[EAM (force field)] tetragonal Co3Ni2Al5 (P4/mmm): mean atomic volume = 11 A^3/atom
[PET-OMat-S (machine-learned potential)] hexagonal CaPt6B2 (P6/mmm): mean atomic volume = 17 A^3/atom
[PET-OMat-S (machine-learned potential)] orthorhombic Zr4Pd2Bi5Sb (Fmm2): mean atomic volume = 24 A^3/atom
[r2SCAN meta-GGA] hexagonal Na3Sr3AsSb2 (P-62m): mean atomic volume = 31 A^3/atom
[rev-vdW-DF2] Sn4Se3SC4N4F4 (Pm): mean atomic volume = 20 A^3/atom
[PET-OMat-S (machine-learned potential)] tetragonal Fe2CoPd3 (P4/mmm): mean atomic volume = 14 A^3/atom
[r2SCAN meta-GGA] La3YO6 (Cm): mean atomic volume = 16 A^3/atom
[GGA-PBEsol] tetragonal VTa2Si2 (P4/mbm): mean atomic volume = 15 A^3/atom
[SOGGA] hexagonal NbMo3Co3 (P-6m2): mean atomic volume = 13 A^3/atom
[r2SCAN meta-GGA] monoclinic GeN3Br (P2_1/m): mean atomic volume = 19 A^3/atom
[N12] orthorhombic ordered Si0.75Ge0.25C (Amm2): mean atomic volume = 11 A^3/atom
[MACE-MPA-0 (machine-learned potential)] tetragonal PtNiSi (P4/nmm): mean atomic volume = 13 A^3/atom